Simulation summary

MACE-MPA-0 (machine-learned potential) gives GaIrRuV [F-43m] (at 1.5 GPa) a lowest optical-branch frequency at the BZ center (negative for an imaginary mode) of 167.8 cm⁻¹.
DFT-LDA predicts that omega-phase Ti (-1.5% uniaxial strain along [0001]) has a lowest optical-branch frequency at the BZ center (negative for an imaginary mode) of 144.1 cm⁻¹.
HSE gives Cu5W [R32] a net magnetic moment μ of 0.28 μB per atom.
HSE12 predicts that Cu2AuLa3 [P4/mmm] (remark: doubtful) has a density of states within about 0.2 eV of the Fermi energy of 0.635 states/eV per atom.
HISS gives Pd4PtAg4 [I4/mmm] (+2% uniaxial strain along [001]) a calculated E_gap of 0.00 eV.
r²SCAN predicts that SnSi3Ge4 [R3m] has a volume of 23.1 Å3/atom.
GGA-PBEsol predicts that Ru3TiTa [Cmcm] has a calculated E_gap of 0.00 eV.
In the lab, MoSrO4 (I41/a) shows a refractive index of 1.91 (at 589 nm). r²SCAN gives scheelite-type MoSrO4 a ⟨ε_∞⟩ of 3.458, a mean long-wavelength refractive index of 1.860 and a n_e − n_o of 0.002.
HISS predicts that PdMoHf2 [P4/mmm] has a calculated E_gap of 0.00 eV.
r²SCAN predicts that In4AlSb5 [R3m] has a volume of 34.0 Å3/atom.
GGA-PBEsol gives CdMg2O3 [P-3m1] (+1.6% biaxial strain in the (10-10) plane, other dimensions held) an energy difference ΔE with respect to the unstrained lattice of 5.656 meV per atom and a ⟨σ_∥⟩ (tension positive) of 5.523 GPa.
r²SCAN gives In4LaCd [P4/mmm] (remark: without LO-TO splitting) a highest optical phonon frequency at Γ of 128 cm⁻¹.